First-principles data

Compound, Symmetry, Case, Functional, Remark, Result
low-density non-crystalline InGaZnO4 (mass density 5.53 g/cm³), -, "O atom (bonded to 1 In, 2 Ga and 1 Zn; 2.96 Å from the defect) at interstitial H (charge -1; as a hydroxyl; nearest metals Ga at 2.3 Å, Ga at 2.4 Å, Ga at 3.0 Å, Ga at 3.0 Å and Ga at 3.1 Å)", r2SCAN, "not checked against measurements; a learned potential made the glass; metals trap two of the electrons, and in HSE06 such forms are almost never as stable as charge +1; includes a lasting rearrangement of the glass; without the cell's charged background, about 0.2 eV higher per unit of positive charge; with the core hole its sign may differ", "ΔE_B(O 1s, initial state) with respect to the pristine-film O average 1.30 eV; initial-state O 1s core-level binding energy shift relative to the same atom in the defect-free structure 0.44 eV"
a-HfO2 (6.7 OH/nm²), -, "reaction [C2H5S]* + HfCp(NMe2)3 → NMe2* + [C2H5S]Hf(C5H5)(NMe2)2 (HfCp(NMe2)3 = (cyclopentadienyl)tris(dimethylamido)hafnium) at a full inhibitor layer of ethanethiol (bound by EtSH + OH* → C2H5S* + H2O; 3.3 per nm²), less one molecule per cell,, supercell area 1.19 nm², p_gas = 10 Pa", transition-state theory on ωB97M-V//r2SCAN+rVV10, not checked against measurements; one patch of a glass that a learned potential made; the separated products may be too high; with estimated vibrations, Arrhenius-form activation energy for release of the gaseous product from the surface at 250 °C 1.30 eV; base-10 logarithm of the product desorption rate constant in s⁻¹ at 250 °C 10.7
alpha-quartz silicon dioxide, -, "substitutional vanadium impurity at the silicon site, charge -1, spin 1, about C2 symmetry, nucleus: V with 4 O at 1.86 Å, part of the defect and with the most spin", HSE06, "transition-metal guests' couplings missed their lab check; the orbital term is left out, and may be large", isotropic hyperfine constant a_iso of vanadium-51 -126 MHz; vanadium-51 axial hyperfine parameter b (with A∥ = a + 2b) 0.96 MHz
diamond cubic silicon, Fd-3m, "interstitial beryllium, charge state +2", r2SCAN, such values missed their lab check; one k-point can split like atoms by about 0.3 eV; the frozen core may make Si's shifts 10 to 20% too large, "initial-state chemical shift of the Si 2p binding energy with respect to the defect-free host, averaged over 4 atoms located 2.4 Å from the center of the defect 0.97 eV; initial-state chemical shift of the Si 2p binding energy with respect to the defect-free host, averaged over 6 atoms located 2.7 Å from the center of the defect 0.91 eV; initial-state chemical shift of the Si 2p binding energy with respect to the defect-free host, averaged over 5 atoms located 4.5 Å from the center of the defect 0.55 eV"
decomposition of adsorbed cyclo[CH2CH2CHCHCH] to adsorbed cyclopentadiene and adsorbed H on Ru(10-15), -, -, r2SCAN+rVV10//rev-vdW-DF2, not checked against measurements, reaction energy at infinite separation of the adsorbed species -0.56 eV